First-principles data

DFT (PBE) predicts that a neutral Cd vacancy in MgCd2ZnS2O2 (Amm2) (32-atom cell, from the pure elements) has a defect formation energy of 4.50 eV.
DFT (PBE) gives a Ru_Ni^{×} center in NiRuSi2 (#31) (32 atoms per supercell, pure elements as reference) a defect formation energy of 0.39 eV.
PET-OMat-S (machine-learned potential) gives a V_Ti^{×} center in ordered Zr0.5Ti0.5N (#187) (36 atoms per supercell, pure elements as reference) a defect formation energy of 4.25 eV.
DFT-LDA gives a V_Nb^{×} center in F4NbS2Ta (#123) (32 atoms per supercell, pure elements as reference) (remark: doubtful: it includes the strain energy of another functional's geometry) a defect formation energy of 2.40 eV.
PET-OMat-S (machine-learned potential) gives a neutral Pd vacancy in Pt3PdSi4 (Pm) (32-atom cell, from the pure elements) a defect formation energy of 1.73 eV.
PW91 gives a Te_Se^{×} center in ordered ZnSe0.25Te0.75 (#38) (32 atoms per supercell, pure elements as reference) (remark: doubtful: it includes the strain energy of another functional's geometry) a defect formation energy of 0.67 eV.
DFT-LDA gives a V_Te^{×} center in Mg3S2Te2Zn (#35) (32 atoms per supercell, pure elements as reference) (remark: doubtful: it includes the strain energy of another functional's geometry) a defect formation energy of 3.15 eV.
MACE-MPA-0 (machine-learned potential) predicts that a Sc_Sb^{×} center in rock-salt scandium antimonide (32-atom cell, Sb-rich growth conditions) has a defect formation energy of 5.47 eV.
DFT-LDA predicts that a V_Se^{×} center (next to 3 Mo) in ordered Mo0.5W0.5Se2 (#187) (24 atoms per supercell, pure elements as reference) (remark: doubtful: it includes the strain energy of another functional's geometry) has a defect formation energy of 3.19 eV.
DFT-LDA predicts that a V_O^{×} center (2-fold site) in HfO8Si2Sn (#119) (36 atoms per supercell, pure elements as reference) (remark: doubtful: it includes the strain energy of another functional's geometry) has a defect formation energy of 6.24 eV.
DFT (PBEsol) predicts that a V_C^{×} center (site 1 of 3) in 6H-silicon carbide (#186) (48-atom cell, Si-rich growth conditions) has a defect formation energy of 3.42 eV.
PET-OMat-S (machine-learned potential) gives an Au_Co^{×} center in As2AuCo (#164) (36 atoms per supercell, pure elements as reference) a defect formation energy of 1.38 eV.
DFT (PBEsol) predicts that a Mg_Zn^{×} center (site 2 of 3) in HgMgS5Zn3 (#8) (30 atoms per supercell, pure elements as reference) has a defect formation energy of -1.25 eV.
r2SCAN meta-GGA gives a V_Te^{×} center (next to 3 Bi and 3 Sb) in BiSbSeTe2 (#1) (30 atoms per supercell, pure elements as reference) (remark: doubtful: it includes the strain energy of another functional's geometry) a defect formation energy of 1.33 eV.
SevenNet-l3i5 (machine-learned potential) gives a V_As^{×} center in ordered AlAs0.5Sb0.5 (#115) (32 atoms per supercell, pure elements as reference) a defect formation energy of 3.10 eV.
PET-MAD-S 1.6 (machine-learned potential) gives a neutral Te vacancy in a sheet of HfSTe (under +2.4% of biaxial strain in its plane, 36-atom cell, from the pure elements) a defect formation energy of 1.90 eV.
r2SCAN meta-GGA predicts that a Sc_Ga^{×} center in ordered Sc0.5Ga0.5N (#8) (+1% biaxial (11-20) strain, 32-atom supercell, elemental reference states) (remark: doubtful: it includes the strain energy of another functional's geometry) has a defect formation energy of -2.98 eV.
DFT-LDA gives a neutral Te vacancy (next to 3 Sb) in GeSb2Se2Te2 (R3m) (28-atom cell, from the pure elements) (remark: doubtful: it includes the strain energy of another functional's geometry) a defect formation energy of 1.76 eV.
SevenNet-0 (machine-learned potential) predicts that a V_Ge^{×} center (next to 3 Ge and 1 Sn) in ordered Sn0.25Ge0.75 (#186) (32-atom cell, Sn-rich growth conditions) has a defect formation energy of 0.92 eV.
DFT (PBEsol) gives a V_C^{×} center (next to 1 Nb and 3 Si) in C2NbSi (#186) (32 atoms per supercell, pure elements as reference) (remark: doubtful: it includes the strain energy of another functional's geometry) a defect formation energy of 1.34 eV.
PET-OMAD-S (machine-learned potential) predicts that a Re_i^{×} center in MoReS2Te2 (#44) (24 atoms per supercell, pure elements as reference) has a defect formation energy of 3.54 eV.
DFT (PBE) gives a H_i^{×} center in cobalt ditelluride (#58) (24-atom cell, Te-rich growth conditions) (remark: doubtful: it includes the strain energy of another functional's geometry) a defect formation energy of 1.10 eV.
DFT (PBE) gives a neutral Sn vacancy in Li2AgSn (Fm-3m) (32-atom cell, from the pure elements) a defect formation energy of 0.87 eV.
PET-OMat-S (machine-learned potential) gives a neutral Ir vacancy (6-fold site) in Sc4Ir7Si6 (Im-3m) (34-atom cell, from the pure elements) a defect formation energy of 4.98 eV.